When the recoil ejection of H from the surface of F/H-terminated AlN(10-10) surface, with one F atop every topmost Al and one H atop every topmost N (PKA: H with 1 H–N bond to the surface, depth from topmost atom: 0.64 Å, E_PKA = 5.507 eV, direction: outward normal, cell: 0.93 nm², temperature: 0 K, one trajectory) is calculated with r2SCAN molecular dynamics, the peak pull-back force F_max(H) is 5.01 eV/Å, the upward shift of the hydrogen atom where the force is largest is 0.44 Å, the ejection angle from the surface normal as the H clears the surface is 21 degrees, the lateral KE of the ejected H as it comes clear is 0.03 eV, the total kinetic energy of the slab atoms at the moment the H comes clear is 0.17 eV and the max. displacement in the slab as the H gets clear is 0.06 Å.

When the reaction TiCl4 → TiCl3* + Cl* (dissociative adsorption) on clean Ge(100)-p(2×2) with buckled dimers (slab model with a 1.28 nm² lateral cell) is calculated with rev-vdW-DF2//r2SCAN+rVV10 (remark: not checked against measurements), the E_ads of the unreacted molecule (negative = bound) is -0.90 eV, the reaction energy relative to the separated reactants is -0.98 eV and the reaction energy ΔE, separated reactants → product, at the most favorable site found is -1.00 eV.

When subsurface interstitial O under the Si-terminated hexagonal MoSi2(10-11) surface (the most weakly bound atom of an adsorbed layer of 5.6 O atoms/nm² (4 per cell), with the others left on the surface, most stable site up to 2.15 Å deep) is calculated with BEEF-vdW on rescaled rev-vdW-DF2 geometries (remark: the same calculation in rev-vdW-DF2 missed its lab check on pure metals), the relative energy vs. surface O is 2.04 eV.

When a C–Ca defect pair (C_O–Ca_Al) in alpha-Al2O3 (No. 167) (charge 0, spin 1/2, about C1 symmetry, nucleus: O with 3 Al at 1.82 to 2.07 Å, 2.38 Å from the atom with the most spin) is calculated with DD-PBE0 on HSE06 geometries (remark: this charge is never the stable one), the isotropic hyperfine interaction with the oxygen-17 nucleus is -79.8 MHz, the ¹⁷O anisotropic hfi parameter (A∥ − a)/2 is -18.5 MHz, the quadrupolar coupling constant χ of oxygen-17 is 2.49 MHz and the Voronoi atomic spin population ρ is 0.111 electrons.